crystal	space group	functional	result
C2H8ClNS	#14	r²SCAN+rVV10	hole mass (along c) 4.3 m_e; hole mass (along b) 24 m_e
Mg2TaPt3	#123	r2SCAN meta-GGA	shear modulus 78.6 GPa; Young's modulus 203 GPa; Poisson ratio 0.29; density 14.3 g/cm³; hydrostatic bulk modulus 160 GPa; universal anisotropy index 0.75
Y2MnSi2	#12	r2SCAN meta-GGA	mean Bader basin volume (Y) 16.6 Å³; mean Bader basin volume (Mn) 16.6 Å³; mean Bader basin volume (Si) 25.6 Å³
Dy3Ir3Ga8	#71	r2SCAN meta-GGA	resistivity times mean free path along worst axis 35.3 ×10⁻¹⁶ Ω m²
KNiFe2Br8	#1	r²SCAN+U+rVV10	formation energy -0.9 eV/atom
SrMg4In	#51	r2SCAN meta-GGA	formation energy -0.1 eV/atom
Sr2Ag6Zn	#164	r2SCAN meta-GGA	field gradient Vzz (Zn) -0.75 ×10²¹ V/m²; field gradient's asymmetry (Zn) 0.00; quadrupole coupling size (Zn) 2.21 MHz; highest NQR line (Zn) 0.664 MHz
CsInO	#64	HSE06 hybrid DFT	theoretical band gap 0.0 eV
Au14SnGe	#38	r2SCAN meta-GGA	states at Fermi level with spin-orbit coupling 0.28 per eV per atom
Zr6PtSi2	#189	r2SCAN meta-GGA	permittivity at 633 nm (ε1) -2.6; permittivity at 633 nm (ε2) 24
Mg2NiO4	#74	r²SCAN+U	net magnetic moment 0.0 μB/atom
ZnTaO3	#2	r2SCAN meta-GGA	electron density of states mass 1.1 m_e; effective density of conduction states at 300 K 3e+19 per cm³; distance to the next conduction band 0.30 eV; hole mass 0.98 m_e; hole density of states mass 2.1 m_e; effective density of valence states at 300 K 7.9e+19 per cm³
FrCuHfSe3	#11	r²SCAN+rVV10	energy above hull 0.0 meV/atom; density 7.02 g/cm³; formation energy with spin-orbit coupling -1.282 eV/atom
Sc2Ni2Rh4P	I4/mmm	r2SCAN meta-GGA	electrons per atom (filled shells, P 3p) 3.4; band centre from the Fermi level (filled shells, P 3p) -5.89 eV
Sr4Pt2Ga3	#12	r2SCAN meta-GGA	electrons per atom (filled shells, Pt 5d) 9.2; band centre from the Fermi level (filled shells, Pt 5d) -3.42 eV; electrons per atom (filled shells, Ga 4s) 1.5; band centre from the Fermi level (filled shells, Ga 4s) -6.15 eV; electrons per atom (filled shells, Ga 4p) 2.6; band centre from the Fermi level (filled shells, Ga 4p) -2.37 eV
CsRb2SbBr6	#14	r²SCAN+rVV10	field gradient Vzz (Cs) 5.40 ×10²¹ V/m²; field gradient's asymmetry (Cs) 0.79; quadrupole coupling size (Cs) 0.448 MHz; highest NQR line (Cs) 0.090 MHz; field gradient Vzz (Rb) 2.82 ×10²¹ V/m²; field gradient's asymmetry (Rb) 0.45
L12 PdAu3	-	r2SCAN meta-GGA	theoretical band gap 0.0 eV
CaAu2In5	#71	r2SCAN meta-GGA	reflectance (450 nm) 70 %; reflectance (550 nm) 71 %; reflectance (633 nm) 73 %; reflectance (650 nm) 73 %
ZrTaRu2	Fm-3m	r2SCAN meta-GGA	interband ε2 (3 eV) 25; interband ε2 (5 eV) 15
La(SH)2Br	P21/m	r2SCAN meta-GGA	hole mass (along b) 0.60 m_e; hole mass (at 3° from [10−1]) 1.2 m_e; hole mass (at 4° from [101]) 1.6 m_e
Cs2Na3TlI6	#12	r²SCAN+rVV10	band centre from the valence band top (filled shells, I 5p) -1.07 eV
CaY3Zr2N6	C2/m	r2SCAN meta-GGA	shear modulus 137 GPa; Young's modulus 329 GPa; Poisson ratio 0.20; density 5.83 g/cm³; hydrostatic bulk modulus 184 GPa; universal anisotropy index 0.01
TlYTe2	#166	r²SCAN+rVV10	mean Bader basin volume (Tl) 31.9 Å³; mean Bader basin volume (Y) 16.6 Å³; mean Bader basin volume (Te) 44.0 Å³
Pt2Bi5	#15	r²SCAN+rVV10	nearest neighbours (Pt–Bi) 2.74 Å